{"compound": "TeSe", "space_group": "P3221", "system": "-0.8% biaxial strain in the (0001) plane", "method": "LDA", "volume [Å³ per atom]": 27}
{"compound": "tetragonal KLaTi₂O₆", "space_group": "P4/mmm", "system": "-2.4% equibiaxial strain in (001)", "method": "PBE", "calculated smallest direct gap [eV]": 2.110}